Calculated properties

r2SCAN predicts that La12YAl3 (space group P4/mmm, tetragonal) has an electronic density of states at the Fermi level N(EF) of 1.23 per eV per atom.

r2SCAN gives PdPt2Cu (space group R-3m, rhombohedral) an electronic density of states at the Fermi level N(EF) of 0.98 per eV per atom.